Task: estimate the r2SCAN+rVV10 result for NiAl(110) (Pm-3m) on a NbN(10-10) (P-6m2) substrate.
Answer: work per unit area to separate the interface into two free surfaces 2.18 J m⁻², shortest nearest-neighbor distance across the interface 1.91 angstrom and work function difference (NiAl minus NbN) -0.721 eV

Q: What does r2SCAN+rVV10 give for Fd-3m MgCu2(100) on Fm-3m TiC(100)?
A: The work per unit area to separate the interface into two free surfaces is 2.56 J m⁻², the shortest nearest-neighbor distance across the interface is 1.88 angstrom and the work function difference (MgCu2 minus TiC) is -0.252 eV.

Q: What does r2SCAN+rVV10 give for ZrN(100) (Fm-3m) on a Nd2O3(0001) (P-3m1) substrate (remark: this method failed a lab check: work of separation)?
A: The work per unit area to separate the interface into two free surfaces is 1.76 J m⁻².

Q: What does r2SCAN+rVV10 give for Pt(111) deposited on wurtzite-type BeO(11−20) (remark: this method failed a lab check: a work of adhesion's change between two substrates)?
A: The reversible work per unit area to separate the interface into two free surfaces is 0.850 J m⁻², the work of adhesion (lesser of the work of separation and twice the metal surface energy) is 0.846 J m⁻² and the Young's contact angle is 127 deg.

Q: What does r2SCAN+rVV10 give for Y2C(0001) (R-3m) on a NbSe2(0001) (P63/mmc) substrate?
A: The work per unit area to separate the interface into two free surfaces is 2.88 J m⁻², the shortest nearest-neighbor distance across the interface is 2.73 angstrom and the work function difference (Y2C minus NbSe2) is -1.78 eV.

Task: estimate the r2SCAN+rVV10 result for I4/mmm Ba2ZrO4(001) on Fm-3m SrTe(100).
Answer: work per unit area to separate the interface into two free surfaces 0.433 J m⁻², shortest nearest-neighbor distance across the interface 2.56 angstrom and dipole-induced potential shift at the interface -1.42 eV

Task: estimate the r2SCAN+rVV10 result for CrB(010) (Cmcm) on a Cu2ZnSnSe4(100) (I-4) substrate (remark: this method failed a lab check: work of separation).
Answer: work per unit area to separate the interface into two free surfaces 2.48 J m⁻²

Task: estimate the r2SCAN+rVV10 result for SrBi2O4(100) (C2/m) on a MgS(100) (Fm-3m) substrate.
Answer: work per unit area to separate the interface into two free surfaces 0.328 J m⁻², shortest nearest-neighbor distance across the interface 2.11 angstrom and dipole-induced potential shift at the interface -1.21 eV

Q: What does r2SCAN+rVV10 give for Pm-3m CuAu3(111) on P63/mmc Ru(0001)?
A: The work per unit area to separate the interface into two free surfaces is 3.62 J m⁻², the shortest nearest-neighbor distance across the interface is 2.74 angstrom and the work function difference (CuAu3 minus Ru) is 0.206 eV.

Q: What does r2SCAN+rVV10 give for Cmcm TiSi2(010) on Fm-3m NbN(100)?
A: The work per unit area to separate the interface into two free surfaces is 2.65 J m⁻², the shortest nearest-neighbor distance across the interface is 1.86 angstrom and the work function difference (TiSi2 minus NbN) is 1.11 eV.

Task: estimate the r2SCAN+rVV10 result for Al(100) (Fm-3m) on a KNiF3(100) (Pm-3m) substrate (remark: this method failed a lab check: work of separation).
Answer: work per unit area to separate the interface into two free surfaces 1.19 J m⁻²

Task: estimate the r2SCAN+rVV10 result for CdF2(110) (Fm-3m) on a Cu2HgGeS4(110) (I-42m) substrate.
Answer: work per unit area to separate the interface into two free surfaces 0.851 J m⁻², shortest nearest-neighbor distance across the interface 2.01 angstrom and dipole-induced potential shift at the interface -1.48 eV

Q: What does r2SCAN+rVV10 give for I4/mcm Ta5Si3(211) on Im-3m W(110)?
A: The work per unit area to separate the interface into two free surfaces is 5.13 J m⁻², the shortest nearest-neighbor distance across the interface is 2.40 angstrom and the work function difference (Ta5Si3 minus W) is -0.483 eV.

Task: estimate the r2SCAN+rVV10 result for Ba2OTe(001) (P4/nmm) on a SrO(100) (Fm-3m) substrate.
Answer: work per unit area to separate the interface into two free surfaces 0.411 J m⁻², shortest nearest-neighbor distance across the interface 2.95 angstrom and dipole-induced potential shift at the interface 0.671 eV

Q: What does r2SCAN+rVV10 give for AuSn(10-10) (P63/mmc) on an InSe(0001) (R3m) substrate (remark: this method failed a lab check: work of separation)?
A: The work per unit area to separate the interface into two free surfaces is 0.304 J m⁻².

Q: What does r2SCAN+rVV10 give for YbSi2(10-11) (P6/mmm) on a BaTiO3(010) (Amm2) substrate (remark: this method failed a lab check: work of separation)?
A: The work per unit area to separate the interface into two free surfaces is 1.44 J m⁻².

Q: What does r2SCAN+rVV10 give for HoNiSb(110) (F-43m) on a Ge(110) (Fd-3m) substrate, coincidence cell 2?
A: The work per unit area to separate the interface into two free surfaces is 1.80 J m⁻², the shortest nearest-neighbor distance across the interface is 2.34 angstrom and the dipole-induced potential shift at the interface is -0.990 eV.

Task: estimate the r2SCAN+rVV10 result for P2/c ScNbO4(010) on P213 RuGe(100).
Answer: work per unit area to separate the interface into two free surfaces 1.19 J m⁻², shortest nearest-neighbor distance across the interface 2.13 angstrom and dipole-induced potential shift at the interface -0.183 eV

Task: estimate the r2SCAN+rVV10 result for Zr2Se(100) (Pnnm) on a CaIn2P2(0001) (P63/mmc) substrate (remark: this method failed a lab check: work of separation).
Answer: work per unit area to separate the interface into two free surfaces 1.50 J m⁻²

Q: What does r2SCAN+rVV10 give for GaSb(111)A (F-43m) on a ZnGeO3(0001) (R-3) substrate?
A: The work per unit area to separate the interface into two free surfaces is 0.757 J m⁻², the shortest nearest-neighbor distance across the interface is 2.21 angstrom and the dipole-induced potential shift at the interface is 0.350 eV.

Task: estimate the r2SCAN+rVV10 result for Co2FeSi(100) (Fm-3m) on a CuAl(001) (C2/m) substrate.
Answer: work per unit area to separate the interface into two free surfaces 5.00 J m⁻², shortest nearest-neighbor distance across the interface 2.36 angstrom and work function difference (Co2FeSi minus CuAl) 0.256 eV

Task: estimate the r2SCAN+rVV10 result for ZnGa2O4(100) (Fd-3m) on a Ga2O3(100) (C2/m) substrate.
Answer: work per unit area to separate the interface into two free surfaces 1.14 J m⁻², shortest nearest-neighbor distance across the interface 1.87 angstrom and dipole-induced potential shift at the interface -0.106 eV

Q: What does r2SCAN+rVV10 give for MgF2(100) (P42/mnm) on a BaGeF6(01-12) (R-3m) substrate, coincidence cell 2?
A: The work per unit area to separate the interface into two free surfaces is 0.630 J m⁻², the shortest nearest-neighbor distance across the interface is 1.98 angstrom and the dipole-induced potential shift at the interface is 0.784 eV.

Q: What does r2SCAN+rVV10 give for Nb3S4(10-10) (P63/m) on a La(0001) (P63/mmc) substrate?
A: The work per unit area to separate the interface into two free surfaces is 2.32 J m⁻², the shortest nearest-neighbor distance across the interface is 2.76 angstrom and the work function difference (Nb3S4 minus La) is 0.175 eV.